{"compound": "wurtzite AlN", "space_group": "P63mc", "system": "Ge on Al's site next to Li on Al's site, charge 0, spin 1/2, about Cs symmetry, nucleus: N with 3 Al at 1.89 Å and 1 Li at 2.33 Å, with the most spin", "method": "HSE06", "local p-channel spin population (PAW-sphere projection) [electrons]": 0.490}
{"compound": "HfZrO4", "space_group": "Pc", "system": "Al on Zr's site next to Ti on Hf's site, polar orthorhombic phase, Hf and Zr in alternate (001) planes, charge -2, spin 1/2, about C1 symmetry, nucleus: O with 1 Ti at 2.02 Å and 2 Zr at 2.03 to 2.15 Å, 2.02 Å from the atom with the most spin", "method": "HSE06", "local p-channel spin population (PAW-sphere projection) [electrons]": -0.006}
{"compound": "beta-Ga2O3", "space_group": "C2/m", "system": "K on Ga's site, charge +1, spin 3/2, on the Ga site with 4 O at a mean 1.84 Å, about C1 symmetry, nucleus: O with 3 Ga at 1.86 to 2.05 Å, 5.41 Å from the atom with the most spin", "method": "HSE06", "remark": "a lower, rearranged state exists", "local p-channel spin population (PAW-sphere projection) [electrons]": 0.180}
{"compound": "theta-Al2O3", "space_group": "C2/m", "system": "F on O's site next to N on O's site, charge +1, spin 1/2, on the O site with 3 Al at a mean 1.83 Å and the O site with 3 Al at a mean 1.79 Å, about C1 symmetry, nucleus: O with 3 Al at 1.73 to 1.90 Å, 2.84 Å from the atom with the most spin", "method": "HSE06", "local p-channel spin population (PAW-sphere projection) [electrons]": 0.020}
{"compound": "monoclinic HfO2", "space_group": "P2_1/c", "system": "Ba(Hf)-S(O) pair, charge -1, spin 1/2, on the O site with 3 Hf at a mean 2.08 Å, about C1 symmetry, nucleus: O with 3 Hf at 2.10 to 2.15 Å, 2.54 Å from the atom with the most spin", "method": "HSE06", "remark": "this charge is never the stable one", "local p-channel spin population (PAW-sphere projection) [electrons]": 0.036}
{"compound": "quartz (SiO2)", "space_group": "P3_221", "system": "Hf(Si)-Hf(Si) pair, charge -1, spin 1/2, about C1 symmetry, nucleus: O with 1 Si at 1.58 Å and 1 Hf at 1.95 Å, 3.7 Å from the atom with the most spin", "method": "HSE06", "local p-channel spin population (PAW-sphere projection) [electrons]": 0.012}
{"compound": "HfSiO4", "space_group": "I4_1/amd", "system": "Si(Hf)-Ti(Hf) pair, charge -1, spin 1/2, about Cs symmetry, nucleus: O with 2 Si at 1.64 to 1.69 Å, 2.84 Å from the atom with the most spin", "method": "HSE06", "local p-channel spin population (PAW-sphere projection) [electrons]": 0.010}
{"compound": "baddeleyite (ZrO2)", "system": "vanadium on the zirconium site, charge -2, spin 3/2, about C1 symmetry, nucleus: O with 2 Zr at 2.00 to 2.03 Å and 1 V at 2.09 Å, 2.09 Å from the atom with the most spin", "method": "HSE06", "local p-channel spin population (PAW-sphere projection) [electrons]": -0.001}
{"compound": "h-BN", "system": "B(N)-Mg(B) pair, at the measured lattice, charge +2, spin 1/2, about Cs symmetry, nucleus: N with 4 B at 1.53 to 1.62 Å, 1.62 Å from the atom with the most spin", "method": "HSE06", "local p-channel spin population (PAW-sphere projection) [electrons]": 0.010}
{"compound": "wurtzite GaN", "system": "point defect K(Ga), charge -1, spin 1/2, about Cs symmetry, nucleus: N with 4 Ga at 1.93 to 1.96 Å, 2.81 Å from the atom with the most spin, mean of 2 alike", "method": "HSE06", "local p-channel spin population (PAW-sphere projection) [electrons]": 0.030}